Calculated properties

Calculations on a Ga dangling bond with three N back-bonds plus an added S atom near the interface between Si3N4 and the polar faces of GaN (0.6 Å into the GaN from interface 1, the Ga face, (0001), of GaN against Si3N4) with HSE06 (remark: one site in one model; the site was built around H, so may be tight; a lower structure may be missing; the passivant also bonds to other atoms; its rebonding leaves an atom further out short of a bond; not checked against measurements) yield a sulfur binding energy (positive when bound, relative to the free atom) for a charge-conserving reaction at q = +1 of 2.13 eV and a S binding energy relative to the gas-phase atom (positive when bound, EF midway between the VBM and CBM of GaN) of 2.13 eV. With HISS, we obtain for a normal As–As bond plus one extra S atom near the interface of Al2O3 with As-terminated In0.5Ga0.5As(001) (1.2 Å into the In0.5Ga0.5As from interface 1, the upper As-terminated (001) face of In0.5Ga0.5As against Al2O3) (remark: one site in one model; the passivant doesn't stay bonded at the defect; includes a wider rearrangement of the stack; not checked against measurements) a sulfur binding energy (positive when bound, relative to the free atom) for a charge-conserving reaction at q = +2 of 3.54 eV, a sulfur binding energy (positive when bound, relative to the free atom) for a charge-conserving reaction at q = +1 of 3.65 eV, a sulfur binding energy (positive when bound, relative to the free atom) for a charge-conserving reaction at q = 0 of 3.32 eV, a binding energy relative to an isolated S atom (positive if bound) with the Fermi level at the valence band maximum of In0.5Ga0.5As of 3.65 eV, a S binding energy relative to the gas-phase atom (positive when bound, EF midway between the VBM and CBM of In0.5Ga0.5As) of 3.32 eV and a S binding energy relative to the gas-phase atom (positive when bound, electron chemical potential at the In0.5Ga0.5As CBM) of 3.32 eV. Calculations on a Si dangling bond (backed by two O and one Si) with added S near the interface of SiO2 on Si(001) (model 2) (0.9 Å into the amorphous SiO2 from interface 1) with HISS (remark: one site in one model; the defect moves or rebonds away from this site; the site was built around H, so may be tight; a lower structure may be missing; the passivant also bonds to other atoms; includes a wider rearrangement of the stack; not checked against measurements) yield a binding energy relative to an isolated S atom with the Fermi level at Si midgap (positive = bound) of 2.67 eV and a S detachment energy to a free atom (electron chemical potential at the Si conduction band bottom, positive if bound) of 4.08 eV. Calculations on V_O–S complex near the a-HfO2/a-In2O3 interface (6.5 Å into the amorphous In2O3 from interface 1) with HISS (remark: one site in one model; not checked against measurements) yield a sulfur binding energy (positive when bound, relative to the free atom) for a charge-conserving reaction at q = +1 of 3.21 eV and a sulfur binding energy (positive when bound, relative to the free atom) for a charge-conserving reaction at q = 0 of 5.05 eV. Calculations on a Si dangling bond (backed by two Si and one Ge, a model of the Pb1 centre) with added S near the interface of SiO2 on Si0.75Ge0.25(001) strained to Si (1.0 Å into the Si0.75Ge0.25 from interface 1) with HSE06 (remark: one site in one model; the site was built around H, so may be tight; a lower structure may be missing; the passivant also bonds to other atoms; its depth differs with its charge; not checked against measurements) yield a sulfur binding energy (positive when bound, relative to the free atom) for a charge-conserving reaction at q = -1 of 4.08 eV and a S binding energy relative to the gas-phase atom (positive when bound, electron chemical potential at the Si0.75Ge0.25 CBM) of 4.08 eV.